DFT results

| Crystal | Symmetry | Case | Theory | Remark | Formation energy E_f [eV] |
|---|---|---|---|---|---|
| ZrCuGa | P6̄m2 | neutral Ga on the Zr site (site 2 of 2), 36-atom supercell, referenced to the pure elements | SevenNet-l3i5 (machine-learned potential) | - | 1.06 |
| TiMoS₃Se | R3m | neutral interstitial O atom, 24-atom supercell, referenced to the pure elements | r2SCAN+D3(BJ) | doubtful: it includes the strain energy of another functional's geometry | -1.78 |
| antimony phosphide | P1̄ | neutral interstitial O atom, 36-atom cell, Sb-rich growth conditions | SOGGA | doubtful: it includes the strain energy of another functional's geometry | -1.62 |
| L10 CoNi | P4/mmm | neutral Co-on-Ni antisite, 32-atom cell, Co-rich | DFT-PBEsol | - | 0.01 |
| SnGe₇ | C2/m | neutral native Ge interstitial, 32-atom cell, Ge-rich growth conditions | DFT-r2SCAN | - | 3.61 |
| Ti₄Fe₃Pd | P4/mmm | neutral Fe monovacancy (site 1 of 3), 32-atom supercell, referenced to the pure elements | DFT-PBEsol | - | 1.28 |
| SnGe₁₅ | R3m | neutral Ge monovacancy (site 14 of 15), 48-atom cell, Sn-rich growth conditions | DFT-r2SCAN | doubtful | 2.78 |
| Ru2CuAl3 | P4/mmm | neutral Al-on-Cu antisite, 24-atom cell, from the pure elements | SevenNet-0 (machine-learned potential) | - | 0.22 |
| Ga₃BN₂As₂ | Cm | neutral Ga monovacancy (site 2 of 3), 32-atom supercell, referenced to the pure elements | r2SCAN+D3(BJ) | - | 2.76 |
| TaNi₆Ga | P4/mmm | neutral Ni on the Ga site, 32-atom supercell, referenced to the pure elements | DFT-r2SCAN | - | 1.71 |
| YPt₂Zn | P4/mmm | neutral Pt on the Zn site, 32-atom supercell, referenced to the pure elements | PET-MAD-S 1.6 (machine-learned potential) | - | 0.26 |
| Ta₁₁Nb | C2/m | neutral Ta monovacancy (site 2 of 5), 36-atom cell, Ta-rich growth conditions | PET-MAD-S 1.6 (machine-learned potential) | - | 2.86 |
| Cu4Al3 | R-3 | neutral Al vacancy, 28-atom cell, Cu-rich | DFT-PBEsol | - | 0.25 |
| CaMgLaAg | P4mm | neutral Ca monovacancy, 32-atom supercell, referenced to the pure elements | DFT (LDA) | doubtful: it includes the strain energy of another functional's geometry | 1.44 |
| Ga₄AlAs₃Sb₂ | Cm | neutral native Al interstitial, 30-atom supercell, referenced to the pure elements | DFT-r2SCAN | doubtful | 3.02 |
| La₂CoNiN | P4/mmm | neutral N monovacancy, 30-atom supercell, referenced to the pure elements | DFT-HSE06 | doubtful: it includes the strain energy of another functional's geometry | 3.22 |
| Nb₃Mo₂ | I4/mmm | neutral Nb monovacancy (14-fold site), 25-atom cell, Mo-rich growth conditions | PET-OMAD-S (machine-learned potential) | - | 3.59 |
| InAlSb₂ | P4̄m2 | neutral Sb on the Al site, 32-atom supercell, referenced to the pure elements | DFT-PBEsol | - | 1.60 |
| MnPdNi₄ | F4̄3m | neutral Pd monovacancy, 24-atom supercell, referenced to the pure elements | DFT-r2SCAN | doubtful | 2.21 |
| Ti₅MnRh₆ | P2/m | neutral Rh monovacancy (12-fold site), 24-atom supercell, referenced to the pure elements | MACE-MPA-0 (machine-learned potential) | - | 2.27 |
| TiNbO₄ | Cm | neutral O monovacancy (site 8 of 9), 36-atom supercell, referenced to the pure elements | DFT-PBEsol | - | 5.91 |
| Ga₆AlAs₄Sb₃ | Cm | neutral As monovacancy (site 1 of 4), 42-atom supercell, referenced to the pure elements | DFT-PBEsol | - | 2.42 |
| Cd₄Hg₃SeTe₆ | P1 | neutral Te monovacancy (site 3 of 6), 28-atom supercell, referenced to the pure elements | DFT-HSE06 | - | 1.91 |
| bismuth(III) oxide | Pbcn | neutral interstitial He atom, 40-atom cell, Bi-rich growth conditions | rMS-RPBEl | doubtful: it includes the strain energy of another functional's geometry | 0.99 |
| Cs₃RbBr₄ | I4/mmm | neutral native Rb interstitial, 32-atom supercell, referenced to the pure elements | SevenNet-0+D3(BJ) (machine-learned potential) | - | -0.58 |
| Cd₂Zn₂SSe₃ | Amm2 | neutral Zn monovacancy (next to 4 Se), 32-atom supercell, referenced to the pure elements | DFT-PBEsol | - | 3.21 |
| Ba₄PbSn₃O₁₂ | Im3̄m | neutral Sn monovacancy, 40-atom supercell, referenced to the pure elements | MS0 | doubtful: it includes the strain energy of another functional's geometry | 11.26 |
| Ta₅WAl₂C₄ | P3̄m1 | neutral Ta on the Al site, 48-atom supercell, referenced to the pure elements | DFT-PBEsol | - | 1.11 |
| Ga2Al2P3As | Cmm2 | neutral Al-on-As antisite, 32-atom cell, from the pure elements | MACE-MPA-0 (machine-learned potential) | - | 2.26 |
| Hf₄TaSSe₉ | P1 | neutral Ta on the Hf site (site 3 of 4), 30-atom supercell, referenced to the pure elements | r2SCAN+D3(BJ) | - | 1.95 |
| Ti2TaAl3 | Cmmm | neutral Ti vacancy, 36-atom cell, from the pure elements | r2SCAN+D3(BJ) | doubtful: it includes the strain energy of another functional's geometry | 2.69 |
| Mg₃Sn₅O₈ | Pm | neutral Sn monovacancy (site 3 of 5), 32-atom supercell, referenced to the pure elements | r2SCAN+D3(BJ) | - | 2.11 |